Calculated properties

crystal & symmetry & theory & formation energy [eV per atom] & experimental value \\
\hline
rhombohedral Ca3S8SnSr3 & R-3m, no. 166 & r²SCAN+rVV10 & -2.07 & - \\
triclinic MgNi4O12Tl4 & P1, no. 1 & r²SCAN+U & -1.01 & - \\
orthorhombic B3MnNb & Cmcm, no. 63 & r2SCAN & -0.65 & - \\
monoclinic NaO7P2Tm & C2, no. 5 & r2SCAN & -2.90 & - \\
monoclinic Au2InMg8 & C2/m, no. 12 & r2SCAN & -0.28 & - \\
tetragonal CsH4N2O2P & P43212, no. 96 & r2SCAN & -1.16 & - \\
orthorhombic Au2Ga4SrY & Amm2, no. 38 & r2SCAN & -0.64 & - \\
monoclinic C14H8N2 & C2/c, no. 15 & r²SCAN+rVV10 & 0.11 & - \\
La2Pd2Ga & Immm & r2SCAN & -0.85 & - \\
tetragonal AlW & P4/nmm, no. 129 & r2SCAN & -0.12 & - \\
tetragonal As2SiV4 & I4/mcm, no. 140 & r2SCAN & -0.59 & - \\
triclinic Br8CsV2 & P-1, no. 2 & r²SCAN+U+rVV10 & -1.08 & - \\
monoclinic MnSe4Ti & C2/m, no. 12 & r²SCAN+rVV10 & -0.97 & - \\
tetragonal Al4RhZn & I41/amd, no. 141 & r2SCAN & -0.41 & - \\
orthorhombic O7TcY3 & C2221, no. 20 & r2SCAN & -3.19 & - \\
C12H16Cl6N2O3 & P2/c & r²SCAN+rVV10 & -0.41 & - \\
hexagonal Cu6La2Y & P6/mmm, no. 191 & r2SCAN & -0.20 & - \\
monoclinic CuO8S2Zn & P21/c, no. 14 & r2SCAN & -1.40 & - \\
monoclinic AcK3O9Pu2 & C2, no. 5 & r²SCAN+U & -2.66 & - \\
hexagonal Cu4LaSc & P6/mmm, no. 191 & r2SCAN & -0.21 & - \\
triclinic C12H14N4S2 & P-1, no. 2 & r²SCAN+rVV10 & -0.01 & - \\
orthorhombic iron ditelluride & - & r2SCAN & -0.07 & formation enthalpy -17.3 kcal/mol (ε, 298 K) \\
rhombohedral Cu2InRuSc4 & R-3m, no. 166 & r2SCAN & -0.43 & - \\
K2ZrTeO6 & Fm-3m & r2SCAN & -2.27 & - \\